CuTa<sub>2</sub>Sb<sub>3</sub> (space group P-4m2, no. 115) by PET-OMat-S (machine-learned potential) -> formation energy -0.03 eV per atom
MgCdZn<sub>2</sub>S<sub>4</sub> (space group I-42m, no. 121) by HSE06 -> formation energy -1.06 eV per atom